Task: estimate the rev-vdW-DF2 result for the reaction Al(N(CH3)3)* → Al* + N(CH3)3* on Ru(0001).
Answer: length of the breaking Al-N bond in the transition state 3.32 Å, imaginary frequency of the transition state (magnitude, rigid slab) 79 cm-1, net Bader charge of the adsorbate at the transition state 1.05 e and ΔZPE‡ (forward) -0.08 eV

Task: estimate the r2SCAN+rVV10 result for Sb-doped wurtzite AlN with Sb on 4.17% of cation sites (fully relaxed, single Al₄₆Sb₂N₄₈ SQS) (remark: this method missed its lab check).
Answer: ε_xx^∞ (x ⊥ c) 4.54 and ε_∞,∥ 4.72

Q: What does transition-state theory on r2SCAN+rVV10 give for the reaction O-H* + HfCp(NMe2)3 → O-Hf(C5H5)(NMe2)2* + HNMe2 (HfCp(NMe2)3 = (cyclopentadienyl)tris(dimethylamido)hafnium) at a full inhibitor layer of trimethoxy(phenyl)silane (bound by SiPh(OMe)3 + H* → SiC8H11O2* + CH4O; 2.1 per nm²) on amorphous SiO₂ with 4.1 OH/nm² (lateral cell area 1.45 nm², under 10 Pa of gas) (remark: not checked against measurements; an unconfirmed saddle; one patch of a glass that a learned potential made; the slab has a lower form; with estimated vibrations)?
A: The Arrhenius activation energy of the reaction from the adsorbed state at 250 °C is 0.98 eV, the base-10 logarithm of the Arrhenius A factor for reaction from the adsorbed precursor state in s⁻¹ at 250 °C is 8.6, the log10 of the surface reaction rate constant relative to the adsorbed state, k in s⁻¹, T = 250 °C is -0.8, the decadic logarithm of the reverse reaction rate constant, k in s⁻¹, at 250 °C is 9.7 and the log10 of the reaction probability per surface collision at 250 °C is -13.5.

Q: What does r2SCAN+rVV10//rev-vdW-DF2 give for the reaction Mo((CH3)3CN)(N(CH3)2)2* → Mo(N(CH3)2)2* + (CH3)3CN* on Mo(321) (remark: this method puts whole depositions too far uphill)?
A: The reaction energy for separately adsorbed reactants and products is -0.85 eV.

Task: estimate the r2SCAN+rVV10 result for nonpolar layered hexagonal GaN in which the layers are held flat, magnesium substitutes for 6.25% of the cations and 2.08% of the nitrogen sites are left empty to compensate (fully relaxed, single Ga₄₅Mg₃N₄₇ SQS).
Answer: cell volume per cation 22.25 Å^3 and lattice constant ratio (c/a) 1.386

Q: What does r²SCAN give for a Ga atom (bonded to 5 O; 3.40 Å from the defect) at interstitial H (charge -1; as H on metal; nearest metals Zn at 1.6 Å, Ga at 2.4 Å, Zn at 2.8 Å, Zn at 2.9 Å and Zn at 3.0 Å) in amorphous multicomponent oxide with In, Ga and Zn cations in a mole ratio of 1:3:6 (remark: not checked against measurements; a learned potential made the glass; usually not the lowest form at this charge; without the cell's charged background, about 0.2 eV higher per unit of positive charge; with the core hole its sign may differ)?
A: The Ga 1s XPS binding energy shift (initial-state approximation) referenced to the mean of all Ga sites in the defect-free film is 0.36 eV and the Ga 1s BE shift (initial state only, same atom, defective minus pristine) is 0.09 eV.

Task: estimate the GGA-PBEsol result for orthorhombic HfO₂ (space group Pbca, antipolar) (on a (001) polar-phase template at +1% epitaxial strain, each phase in its own minimum-energy orientation) (remark: not checked against measurements).
Answer: short lattice constant of the pseudocubic cell 4.955 Å, b_pc (a_pc ≤ b_pc ≤ c_pc) 5.068 Å and length of the longest pseudocubic cell edge 5.281 Å

Q: What does r2SCAN+rVV10 give for HfCl4 adsorbed on a full inhibitor layer of dichlorodimethylsilane (bound by SiMe2Cl2 → SiC2H6* + 2 Cl*; 2.0 per nm²), less one molecule per cell, on bare W(110) (1.48 nm² cell) (remark: not checked against measurements; the inhibitors move aside, over an unknown barrier)?
A: The energy of molecular adsorption, with negative values meaning bound is -2.94 eV.